DFT results

We ran DFT (r2SCAN) on TlGeI$_3$ (R3m) (ε_[0001] = +1.6%, uniaxial) and found that its strain averaged over the two transverse directions is -0.217 %.